When Pt on Hf's site in HfZrO4 [Pc] (net spin 0 μB at charge 0 and 1 μB at charge -1) is calculated with DD-r²SCAN + one-dimensional multiphonon theory with HSE06 coupling (remark: the host also self-traps holes; other routes probably dominate; depends on where the coupling is taken; such values missed their lab check badly, and real capture can be far faster), the direct nonradiative multiphonon hole capture cross section at room temperature, initial charge state -1 is 6e-20 cm².
When the band of the antisymmetric O-H stretch of hydrogen-bonded OH2 bonded to Zn (4 modes per cell) on hydroxylated w-ZnO(101̄0) with terminal OH, bridging OH and H₂O coverages of 3.0, 3.0 and 3.0 nm⁻² respectively (A_cell = 1.3 nm²) is calculated with rev-vdW-DF2 (remark: such values missed their lab check in r2SCAN+rVV10), the intensity-weighted mean harmonic frequency is 2795 cm^-1.